When K4Hf3Ti9N16 (Pm) (compare: mixture) is calculated with RPBE, the GGA-RPBE atomic volume is 12.24 A^3/atom and the RPBE enthalpy of formation ΔH_f at 0 K is -1.127 eV/atom.